Calculated properties

the Nb-Mo-Cr compound NbMoCr4 (F-43m, #216) was studied in r2SCAN, where its states at the Fermi level equals 1.14 per eV per atom. Within r2SCAN, Sc2Ru5GeB2 (P4/mbm, #127) is found to have a wavelength (dip in reflectance) of 530 nm and a reflectance (dip in reflectance) of 38 %. Within r2SCAN, CaBiGaO5 (calcium bismuth gallium oxide) (C2/c, #15) is found to have a quadrupole coupling size (Bi) of 76.1 MHz, a highest NQR line (Bi) of 12.6 MHz, a field gradient Vzz (Ga) of 3.79 ×10²¹ V/m², a field gradient's asymmetry (Ga) of 0.53, a quadrupole coupling size (Ga) of 15.7 MHz and a highest NQR line (Ga) of 8.18 MHz. Na2SrV2O7 (R32) was studied in r2SCAN, where its electron density of states mass equals 14 m_e, its effective density of conduction states at 300 K equals 1.4e+21 per cm³, its distance to the next conduction band equals 0.00 eV, its hole mass equals 5.6 m_e, its hole density of states mass equals 13 m_e and its effective density of valence states at 300 K equals 1.2e+21 per cm³. Within r2SCAN+rVV10, Tl2Ac2PaS6 (thallium actinium protactinium sulfide) (C2/m, #12) is found to have an electron mass (along b) of 2.0 m_e, an electron mass (at 9° from a) of 2.2 m_e and an electron mass (at 9° from the normal to the ab plane) of 6.5 m_e. Within r2SCAN, Ra3Bi2MgO9 (radium bismuth magnesium oxide) (P-3m1, #164) is found to have a states at the Fermi level of 0.037 per eV per atom. Within r2SCAN, the La-Ni compound La3Ni4 (Immm, #71) is found to have a colour CIELAB (L*) of 82, a colour CIELAB (a*) of 0.00, a colour CIELAB (b*) of 4 and a colour CIELAB (C*) of 4. Within r2SCAN, Ra2AmIrO6 (radium americium iridium oxide) (Fm-3m, #225) is found to have a sizes of spin moments (with spin-orbit coupling, Am) of 4.73 μB, a sizes of spin moments (with spin-orbit coupling, Ir) of 0.55 μB and a net spin moment (with spin-orbit coupling) of 3.96 μB per formula unit. Within r2SCAN, LaRu2B2 (Fddd) is found to have an interband ε2 (3 eV) of 16 and an interband ε2 (5 eV) of 7.8. Within r2SCAN, SrNi9P5 (strontium nickel phosphide) (P63/mmc, #194) is found to have a volume of 12.9 Å³/atom. La2MgCoSb (lanthanum magnesium cobalt antimonide) (P4/mmm, #123) was studied in r2SCAN+rVV10, where its unscreened plasma energy of free electrons equals 3.15 eV, its least unscreened plasma energy over polarisations equals 2.88 eV, its lowest plasmon equals 12.92 eV, its sunlight absorbed by an opaque piece equals 51 %, its daylight through a 10 nm film equals 28 % and its width of hyperbolic range equals 0.00 eV. CsAgPuTe3 (cesium silver plutonium telluride) (Cmcm, #63) was studied in r2SCAN+rVV10, where its mean electron effective mass equals 7.30 m_e. Within r2SCAN, fluorite-type NbH2 (Fm-3m, #225) is found to have a reflectance (450 nm) of 51 %, a reflectance (550 nm) of 44 %, a reflectance (633 nm) of 49 % and a reflectance (650 nm) of 50 %. Bi2SeS2 (Immm, #71) was studied in r2SCAN+rVV10, where its electrons per atom (filled shells, Bi 6s) equals 2.0, its band centre from the valence band top (filled shells, Bi 6s) equals -10.23 eV, its electrons per atom (filled shells, Bi 6p) equals 2.2, its electrons per atom (filled shells, Se 4p) equals 4.7, its band centre from the valence band top (filled shells, Se 4p) equals -1.74 eV and its electrons per atom (filled shells, S 3p) equals 4.7. Fr2NbAt6 (I4/mmm, #139) was studied in r2SCAN+rVV10, where its electron mass (in the ab plane) equals 2.2 m_e and its electron mass (along c) equals 1.3 m_e. Within HSE06, Nd2OsO5 (I4/m) (remark: 4f levels left out) is found to have a computed band gap of 1.84 eV. Within r2SCAN+rVV10, Na5H29I2O24 (P-1) is found to have a formation energy of -1.08 eV/atom. Within r2SCAN, YP5O14 (C2/c, #15) is found to have an energy above hull of 0.0 meV/atom, a cohesive energy of 5.58 eV/atom and a density of 3.02 g/cm³. Within r2SCAN, the Nb-Ru compound Nb3Ru (Fm-3m, #225) is found to have a colour CIELAB (L*) of 84, a colour CIELAB (a*) of 1, a colour CIELAB (b*) of 1 and a colour CIELAB (C*) of 2. Zr2CrIn (P4/mmm) was studied in r2SCAN, where its permittivity at 633 nm (ε1) equals 9.7 and its permittivity at 633 nm (ε2) equals 28. Within r2SCAN+rVV10, Sr5Bi2Sb2 (strontium bismuth antimonide) (Cmce, #64) is found to have a mean Bader charge (Sr) of 1.37 e, a mean Bader charge (Bi) of -1.97 e and a mean Bader charge (Sb) of -1.45 e. Within r2SCAN, the Zr-Ti-Zn compound Zr6TiZn5 (Cmmm, #65) is found to have a volume of 18.8 Å³/atom. Within r2SCAN+rVV10, Rb3PaNp2Se6 (rubidium protactinium neptunium selenide) (C2/m, #12) is found to have a nearest neighbours (Pa–Se) of 2.92 Å, a nearest neighbours (Np–Se) of 2.96 Å and a nearest neighbours (Rb–Se) of 3.40 Å. Within r2SCAN+rVV10, NH4CdPO4·H2O (Pnma, #62) is found to have a hole density of states mass of 8.9 m_e, an effective density of valence states at 300 K of 6.7e+20 per cm³ and a distance to the next valence band of 0.00 eV.